Calculated properties

mBEEF run on CaZnSbH(11-20) surface in R3m, no. 160, 4.3 Å thick finished: IP = 4.82 eV